DFT results

Compound, Symmetry, Method, Zn RMS displacement per axis at 298 K [Å], P RMS displacement per axis at 298 K [Å]
Zn7P10, Fdd2, r²SCAN, 0.114, 0.084